Computed values

1. a-InGaZnO4 model prepared by cooling at 270 K/ps, O atom (of a hydroxyl; neighbours Ga at 1.91 Å (which has 3 O), In at 2.31 Å (6 O), In at 2.44 Å (5 O); H at 1.016 Å; 1.02 Å from the defect) at interstitial H (charge -1; as a hydroxyl; nearest metals Ga at 2.3 Å, Ga at 2.6 Å, In at 2.9 Å, Ga at 2.9 Å and Zn at 3.0 Å): HSE06 on r²SCAN geometries (remark: such values missed their lab check; a learned potential made the glass; metals trap two of the electrons, and in HSE06 such forms are almost never as stable as charge +1; includes a lasting rearrangement of the glass) ¹⁷O quadrupole coupling constant (C_Q) 4.96 MHz, asymmetry parameter η of the electric field gradient tensor 0.62